Calculated properties

Formula; Case; Theory; Remark; Result
dissociation of adsorbed Al(CH3)2Cl into adsorbed Al(CH3)Cl and CH3 on Al-terminated θ-CuAl2(001) with 2.2 preadsorbed acetylacetonate ligands per nm²; 1.83 nm² cell, acac: acetylacetonate; optB88-vdW//rev-vdW-DF2; "the same calculation in rev-vdW-DF2 missed its lab check on clean surfaces' barriers; the layer has a lower arrangement that the search missed; the surface itself rearranges; it binds differently on the clean surface; the clean surface's cell may differ in width"; energy of the transition state less that on the clean surface, both relative to the gas 0.12 eV
4H-SiC (P63mc) doped with 7.6×10²⁰ cm⁻³ As (1.56% of the C sublattice); neutral dopants periodically arranged on hexagonal sites (4 Si neighbors, symmetry 3m), undoped lattice constants from r2SCAN, SOC omitted; TASK on r²SCAN geometries; "not checked against measurements; another form is close in energy, and other methods may prefer it"; dopant scattering potential for electrons (rms matrix element times cell volume, between states 1.18 Å⁻¹ apart and 0.00 eV from the band edge) 130 eV Å³
clean W(110) surface; N atom (bonded to 2 C and Si, and to W of the surface) of intact adsorbed SiMe3(NMe2), areal coverage of 0.88 per square nanometer; r²SCAN ΔSCF on r²SCAN+rVV10 geometries; its lab check passed, but had no case like this; core-level N 1s binding energy (from the Fermi level, calibrated to one measured line) 399.62 eV
amorphous oxide with a metal composition of In:Ga:Zn = 2:3:1; "O atom (bonded to 1 In, 2 Ga and 1 Zn; 3.49 Å from the defect) at interstitial H (charge +1; as a hydroxyl; nearest metals Ga at 2.4 Å, Ga at 2.5 Å, Ga at 2.8 Å, Ga at 2.8 Å and In at 3.2 Å)"; r²SCAN; "such values missed their lab check; a learned potential made the glass; the sign means little, as η is near 1"; "quadrupole coupling C_Q of ¹⁷O -3.71 MHz; field-gradient asymmetry η 0.98"
silanol-terminated SiO2 (α-cristobalite, (101) face) with 4.9 single ≡Si–OH sites per nm²; "Al atom (in C3H8AlO2; bonded to 2 O, and to 2 O of the surface) of the adsorbed product of the step O-AlMe(OiPr)* + H2O → O-Al(OH)(OiPr)* + CH4 (earlier: AlMe2(OiPr) monomer binds at O-H and loses Me as CH4), areal coverage of 0.61 per square nanometer"; r²SCAN ΔSCF on r²SCAN+rVV10 geometries; "its lab check passed, but had no case like this; its calibration, in a metal, may not carry over; the product may have lower forms"; core-level Al 2p3/2 binding energy (from the vacuum level of the adsorbate-free surface, calibrated to one measured line) 79.91 eV
the reaction CH2C(O)CHC(C)O* → CH2C(O)CC(C)O* + H* on Mo(321); -; RPBE//rev-vdW-DF2; not checked against measurements; reaction energy (each species adsorbed separately) 0.12 eV
C:Hf0.5Zr0.5O2 in the non-polar Pbcn phase, 6.25% C on cation sites; zero external stress, random alloy modelled by one Hf15Zr15C2O64 SQS; r²SCAN+rVV10; -; "effective coordination number of C 3.0; mean bond length of C 1.298 Å; effective coordination number of Hf 5.6; mean bond length of Hf 2.066 Å; effective coordination number of Zr 5.5; mean bond length of Zr 2.083 Å"
gaseous SiCl3(NCO)⁺; doublet, cation of: trichloro(isocyanato)silane; ωB97X-D3(BJ); -; largest Cl-Si-N angle 111 degrees
non-crystalline TiO2; one H2O molecule, at the bottleneck in one periodic cell, closest contact 1.59 Å between H of the gas and O of the glass, opening centred 2.04 Å from the nearest atom of the undisturbed structure; rev-vdW-DF2 on r²SCAN+rVV10 geometries; "not checked against measurements; a learned potential made the glass; for the intact gas, which may also react with the glass; the gas only turns or shifts at the saddle; a lower path may be missing"; "barrier to permeation (highest point of the easiest path through the glass, relative to the free gas) 1.57 eV; barrier to diffusion (highest point of the easiest path through the glass, relative to the lowest site) 1.94 eV"
an isolated pair of neutral H and I atoms; lowest electronic state found, head-on collision, by centre-of-mass energy; scalar-relativistic ωB97M-V; not checked against measurements; "distance of closest approach (at 1000 eV) 0.2083 Å; distance of closest approach (at 3000 eV) 0.1112 Å"
low-density a-InGaZnO4 model with ρ = 4.75 g·cm⁻³; O atom (bonded to 2 Ga and 1 Zn at 1.81 to 1.96 Å) (the lower in coupling of 2 such), pristine, quenched model 5; LAK on r²SCAN geometries; "such values missed their lab check; a learned potential made the glass; the sign means little, as η is near 1"; quadrupole coupling C_Q of ¹⁷O 4.56 MHz
clean Ru(0001) surface; "surface Ru atom (bonded to 9 Ru, and to N of the adsorbate; level with the adsorbate-free surface's top heavy atom) beside intact adsorbed imidazole, areal coverage of 0.99 per square nanometer"; r²SCAN on r²SCAN+rVV10 geometries; -; "Bader charge of Ru (ground state) 0.13 e; Bader charge of Ru (with the core hole, counting its charge) -0.16 e"